Calculated properties

Calculations on Hf2TiMnAl3 (P6mm, No. 183) (-1% uniaxial strain parallel to [11-20]) with r²SCAN (remark: doubtful) yield a ⟨ε⊥⟩ of 0.205 %.

With rVV10, we obtain for MoV2S6 (R-3, No. 148) (+1.6% uniaxial strain parallel to [11-20]) a ⟨ε⊥⟩ of -0.434 %.

Calculations on CoNiGeSi3 (R3m, No. 160) (+1.6% uniaxial strain parallel to [0001]) with r²SCAN yield a ⟨ε⊥⟩ of -0.352 %.

Calculations on In3Al2Sb2As3 (R3m) (+2% uniaxial strain along [1-100]) with r²SCAN yield a ⟨ε⊥⟩ of -0.509 %.

With GGA-PBEsol, we obtain for Pd4Ni (I4/mmm, No. 139) (-1% uniaxial strain parallel to [110]) a ⟨ε⊥⟩ of 0.406 %.

With GGA-PBEsol, we obtain for zircon-type lanthanum vanadate (+3% uniaxial strain parallel to [001]) a ⟨ε⊥⟩ of -0.970 %.

Calculations on GeSiC2 (P-6m2) (+0.5% uniaxial strain along [1-100]) with r2SCAN+D3(BJ) yield a ⟨ε⊥⟩ of -0.059 %.

Calculations on YScAlN3 (P3m1, No. 156) (+0.8% uniaxial strain parallel to [1-100]) with r²SCAN yield a ⟨ε⊥⟩ of -0.212 %.